With HSE12s, we obtain for a sheet of Ge3As2P (C2/m) (1 layer) (remark: doubtful) a CBM effective mass of 0.25 m₀.

Calculations on a Br atom occupying an O lattice site in rhombohedral Ag3NO3Se (R3c) (on 1 of 12 sublattice sites) with optB88-vdW (remark: doubtful: it includes the strain energy of another functional's geometry) yield a ΔE_sub of 0.27 eV.

With HSE06, we obtain for Cu4Si2Se5S (Cm) a calculated E_gap of 1.86 eV.

Calculations on orthorhombic InPd4BiSb2 (Imm2) with PET-MAD-S 1.6 (machine-learned potential) yield a transverse sound velocity v_t of the polycrystalline aggregate of 1.389 km/s and a Debye temperature derived from elastic moduli of 169.7 K.